Relaxed structures from a DFT study of the reaction Cu(dmap)2* → Cu(CH3N(CH3)CH2C(CH3)O)(dmap)* + H* on Al-terminated θ-CuAl2(001) precovered with 2.7 C2H5 per nm²

They can include metastable forms and reference structures, such as a clean host or a free molecule. Learned potentials proposed many of the starting structures, and made any amorphous part.

A slab (Al80C10Cu30H25), relaxed in rev-vdW-DF2 with the first 60 atoms held:
145
Lattice="13.5152 0 0 0 13.5152 0 0 0 25" pbc="T T F"
Al 2.275 0.068 6
Al 5.474 0.428 6
Al 13.447 2.275 6
Al 3.131 2.635 6
Al 7.681 2.771 6
Al 10.88 3.131 6
Al 5.338 4.978 6
Al 8.537 5.338 6
Al 13.087 5.474 6
Al 2.771 5.834 6
Al 10.744 7.681 6
Al 0.428 8.041 6
Al 4.978 8.177 6
Al 8.177 8.537 6
Al 2.635 10.384 6
Al 5.834 10.744 6
Al 10.384 10.88 6
Al 0.068 11.24 6
Al 8.041 13.087 6
Al 11.24 13.447 6
Cu 0 0 7.218
Cu 9.461 1.352 7.218
Cu 5.406 2.703 7.218
Cu 1.352 4.055 7.218
Cu 10.812 5.406 7.218
Cu 6.758 6.758 7.218
Cu 2.703 8.109 7.218
Cu 12.164 9.461 7.218
Cu 8.109 10.812 7.218
Cu 4.055 12.164 7.218
Al 3.987 0.924 8.435
Al 7.186 1.284 8.435
Al 11.736 1.419 8.435
Al 1.419 1.779 8.435
Al 9.393 3.627 8.435
Al 12.591 3.987 8.435
Al 3.627 4.122 8.435
Al 6.826 4.482 8.435
Al 1.284 6.33 8.435
Al 4.482 6.69 8.435
Al 9.033 6.826 8.435
Al 12.232 7.186 8.435
Al 6.69 9.033 8.435
Al 9.889 9.393 8.435
Al 0.924 9.529 8.435
Al 4.122 9.889 8.435
Al 12.096 11.736 8.435
Al 1.779 12.096 8.435
Al 6.33 12.232 8.435
Al 9.529 12.591 8.435
Cu 0 0 9.653
Cu 9.461 1.352 9.653
Cu 5.406 2.703 9.653
Cu 1.352 4.055 9.653
Cu 10.812 5.406 9.653
Cu 6.758 6.758 9.653
Cu 2.703 8.109 9.653
Cu 12.164 9.461 9.653
Cu 8.109 10.812 9.653
Cu 4.055 12.164 9.653
Al 2.317 0.132 10.761
Al 13.424 2.31 10.813
Al 7.696 2.781 10.798
Al 8.546 5.296 10.774
Al 2.822 5.802 10.759
Al 10.693 7.675 10.804
Al 0.421 7.978 10.79
Al 5.002 8.165 10.812
Al 2.65 10.397 10.841
Al 5.838 10.701 10.763
Al 10.388 10.903 10.812
Al 0.1 11.241 10.808
Al 7.989 13.101 10.786
Al 11.239 13.461 10.83
Al 5.425 0.452 10.899
Al 3.171 2.675 10.874
Al 10.855 3.155 10.862
Al 5.344 4.946 10.858
Al 13.089 5.404 10.897
Al 8.121 8.529 10.893
Cu 0.001 0.024 12.114
Cu 9.48 1.385 12.132
Cu 1.382 4.025 12.14
Cu 6.736 6.745 12.146
Cu 2.732 8.141 12.112
Cu 12.169 9.466 12.123
Cu 8.109 10.761 12.138
Cu 4.069 12.166 12.12
Cu 5.386 2.688 12.189
Cu 10.853 5.356 12.176
Al 11.837 1.638 12.993
Al 1.662 1.667 12.99
Al 7.066 4.397 12.995
Al 4.399 6.498 13.001
Al 12.35 7.178 13.039
Al 9.884 9.259 13.042
Al 4.404 9.813 12.984
Al 6.374 12.226 13.04
Al 7.218 1.229 13.066
Al 1.357 6.332 13.053
Al 9.031 6.743 13.081
Al 0.956 9.612 13.061
Al 12.035 11.776 13.073
Al 1.793 12.129 13.085
Al 9.525 12.593 13.08
Al 9.662 3.535 13.53
Al 3.545 3.877 13.507
Al 12.746 4.212 13.531
Al 6.942 8.908 13.545
Al 4.242 0.76 13.564
C 9.615 3.459 15.545
C 3.615 3.909 15.523
C 13.092 4.342 15.518
C 4.482 0.46 15.551
C 7.114 8.79 15.552
H 5.73 12.169 15.635
H 0.842 2.561 15.696
H 0.395 5.066 15.676
H 5.41 5.158 15.703
H 3.987 11.842 15.676
H 8.865 2.682 15.784
H 5.734 3.418 15.813
H 2.908 4.704 15.824
H 7.846 8.005 15.805
H 5.268 1.144 15.918
H 3.222 2.971 15.943
H 10.574 3.091 15.941
H 8.244 5.141 15.866
H 5.324 7.581 15.933
H 7.555 9.744 15.896
H 3.538 0.812 16.004
H 12.202 4.778 16.003
H 9.96 5.581 15.984
C 4.762 12.548 16.02
H 12.648 2.257 16.05
C 5.008 4.203 16.087
H 5.05 9.326 16.07
C 13.456 3 16.16
C 9.231 4.783 16.21
C 5.785 8.527 16.267
H 4.815 12.471 17.119
H 0.152 3.098 17.239
H 5.008 4.274 17.188
H 9.176 4.7 17.309
H 5.908 8.458 17.361
